Computed values

Formula & Symmetry & System & Theory & Result \\
\hline
AgNi$_{7}$ & Fm$\bar{3}$m & on the lattice of Pd7Ag & HSE06 & theoretical energy gap 0.0 eV \\
InRhTiMg & F$\bar{4}$3m & - & mTASK & effective mass of electrons 1.33 mₑ \\
BiTeF & P63mc & -2% biaxial strain in the (0001) plane & PBE0-1/3+SOC & theoretical energy gap 2.2 eV \\
PdRh & P$\bar{3}$m1 & - & rSCAN & density of electronic states g(E) within roughly 0.2 eV on either side of the Fermi level 1.886 states/eV per atom; average v$_{F}$ 2.643 10⁵ m/s \\
CuWSe4 & P2/c & - & HISS & density of electronic states g(E) within roughly 0.4 eV on either side of the Fermi level 0.303 states/eV per atom \\
Au$_{4}$ZrMg$_{3}$ & Im$\bar{3}$m & on the lattice of Mg3ZrIr4 & LDA & density of electronic states g(E) within roughly 0.2 eV on either side of the Fermi level 0.513 states/eV per atom \\
ZnSiN$_{2}$ (zinc silicon nitride) & R$\bar{3}$m & at 4 GPa & PET-OMat-S+D3(BJ) (machine-learned potential) & cell volume per atom 8 Å^3/atom \\
ordered Mo$_{2}$Sn$_{0.5}$Ge$_{0.5}$C & P$\bar{6}$m2 & - & r2SCAN & electron-phonon resistivity at 300 K 48 μΩ·cm \\
Pt$_{3}$ZrMg$_{2}$ & P4/mmm & - & HSE06 & cell volume per atom 16 Å^3/atom \\
PtHfSe$_{3}$Te & P3m1 & -0.75% biaxial strain in the (0001) plane & optB88-vdW & strain-induced change in total energy 1.302 meV/atom; mean in-plane stress (negative in compression) -1.008 GPa \\
B$_{3}$P$_{2}$N & Cmcm & - & r²SCAN+rVV10 & heat of formation -0.4 eV per atom \\
Zn$_{2}$MgSrHF$_{7}$ & Amm2 & - & PBEsol & ε$_{∞}$ (isotropic average) 2.557; static refractive index n(0) averaged over directions 1.599 \\